First-principles data

Sr2Zn2In2GaSn3 (C2) by r2SCAN+rVV10 -> average volume per atom 25.5 A^3/atom
Ce2N2Se (P-3m1), under biaxial strain of -2% in the (0001) plane by r2SCAN -> ΔE vs. the undeformed cell 10.88 meV atom⁻¹, average in-plane stress (σ_xx + σ_yy)/2 (tensile > 0) -4.869 GPa
Ta2Ru (I4/mmm) by HSEsol -> DOS near E_F (about ±0.2 eV) 0.584 states/eV per atom, mean carrier speed at the Fermi energy 4.899 10⁵ m/s
Cd3PbSe4 (Pmmm) by PET-OMat-S (machine-learned potential) -> G_VRH 25.67 GPa, modulus of elasticity (Hill average) 66.56 GPa, Poisson's ratio from the Hill-averaged bulk and shear moduli 0.296, speed of sound (longitudinal, polycrystalline) 3.547 km/s, aggregate shear-wave velocity V_S 1.909 km/s, Debye characteristic temperature from elastic data 216.0 K